formula	case	theory	remark	result
hydroxylated monoclinic (-111) HfO2 with surface densities of 2.3 × 10¹⁴ cm⁻² terminal OH, 2.3 × 10¹⁴ cm⁻² bridging OH and 2.3 × 10¹⁴ cm⁻² H2O	surface O atom (bonded to H and Hf; accepting 2 H bonds from O; 0.3 Å below the surface's top heavy atom; one of 3 alike)	HSE06 ΔSCF on r²SCAN+rVV10 geometries	its lab check passed, but had no case like this	O 1s core-electron binding energy (CEBE) relative to vacuum after calibration to a single measured line 535.92 eV; ΔBE(O 1s) vs. the substrate peak 1.20 eV
Si(100)-(2×1):H,OH with one of each on every dimer and all OH along the same edge of the row	surface O atom (bonded to Si, and to Mo of the adsorbate; level with the adsorbate-free surface's top heavy atom) beside the adsorbed product of the step O-H* + MoO2Cl2 → O-MoO2Cl* + HCl, coverage 0.85 per nm²	HSE06 ΔSCF on r²SCAN+rVV10 geometries	its lab check passed, but had no case like this; the product may have lower forms	binding energy Eb of the oxygen 1s level with respect to the vacuum level of the surface without adsorbates (calibrated to one measured line) 536.14 eV